monoclinic PbCd3Se3S (Cm) by PET-MAD-S 1.6 (machine-learned potential) -> polycrystalline shear modulus in the Voigt-Reuss-Hill approximation 10.91 GPa, VRH Young's modulus 29.45 GPa, highest Γ-point phonon frequency of the simulation cell 284.8 1/cm, enthalpy of mixing ΔH_mix from the Cm end members PbCd3S4 and PbCd3Se4 -1.890 meV per atom, Poisson's ratio (Hill) 0.350, aggregate compressional wave velocity VP 2.838 km/s
orthorhombic Sc4AsTe3 (Cmmm), antimony atom occupying an arsenic lattice site, 1 out of 4 by DFT (LDA) -> electronic DOS in a window of about ±0.4 eV centered on the Fermi energy 0.631 states/eV per atom
rhombohedral Nb6Ru7 (R-3m), (10-11) slab, 13.1-Å-thick slab by DFT (LDA) -> work function Φ 4.06 eV
HfCrAl6 (P4/mmm) by hybrid DFT (HSE06) -> electronic DOS in a window of about ±0.4 eV centered on the Fermi energy 0.248 states/eV per atom, DOS spin polarization near EF -32.40 %, maximum spin magnetic moment on a single atom 3.436 Bohr magnetons